First-principles data

Q: What does PBEsol give for Mg3Cd2ZnSe6 (P-4m2)?
A: The volume per atom is 26 Å³/atom.

Q: What does r²SCAN+D3(BJ) give for COSe (R3m, no. 160) (constrained to the COS lattice)?
A: The elastic tensor component C13 is 3.68 GPa, the elastic tensor component C33 is 59.20 GPa, the elastic tensor component C44 is 4.13 GPa and the νH is 0.279.

Task: estimate the BEEF-vdW result for ZrTiCo2 (Fm-3m).
Answer: calculated bandgap energy 0.0 eV

Q: What does LDA give for TaW7 (P4/mmm)?
A: The electronic DOS in a window of about ±0.2 eV centered on the Fermi energy is 0.368 states/eV per atom.